Calculated properties

When GdCu2 [Imma, No. 74] is calculated with r2SCAN meta-GGA, the density of states within about 0.2 eV of the Fermi energy is 0.646 states/eV per atom, the spin polarization P close to the Fermi level is 6.69 % and the maximum site-projected spin moment is 7.199 μB.
We ran vdW-DF-C09 on Ca4Bi2O [I4/mmm, No. 139] and found that its average electron effective mass is 0.19 m0.
When Ti2CrCoPt2Al2 [Pmmm, No. 47] is calculated with r2SCAN meta-GGA (remark: doubtful), the density of states within about 0.2 eV of the Fermi energy is 0.328 states/eV per atom, the spin polarization P close to the Fermi level is 93.54 % and the maximum site-projected spin moment is 1.502 μB.
When V3NbW2Ag2 [Pmm2, No. 25] (external pressure of 3 GPa) is calculated with r2SCAN meta-GGA, the unit-cell parameter a is 3.141 Å, the cell length b is 6.344 Å, the lattice parameter c is 6.167 Å, the ρ_calc is 11.20 g/cm3, the average nearest-neighbor distance ⟨d_NN⟩ is 2.646 Å and the ⟨d⟩ from the V site to its 14 NNs is 2.883 Å.
We ran DFT (PBEsol) on La2OsRhSi4 [Amm2] and found that its unit-cell parameter a is 4.112 Å, its cell length b is 4.232 Å, its lattice parameter c is 17.16 Å, its ρ_calc is 7.601 g/cm3 and its average nearest-neighbor distance ⟨d_NN⟩ is 2.577 Å.
When C52H46O4 [P-1, No. 2] (external pressure of 3 GPa) is calculated with rVV10 (remark: without LO-TO splitting), the maximum zone-center phonon frequency (no LO-TO splitting) is 3205 1/cm.
When AuSe [I4/m] is calculated with HSE06 hybrid DFT, the density of states within about 0.2 eV of the Fermi energy is 0.222 states/eV per atom.
We ran r2SCAN meta-GGA on Sc8ZrP6 [R-3, No. 148] (external pressure of 1.5 GPa) and found that its incompressibility is 79 GPa.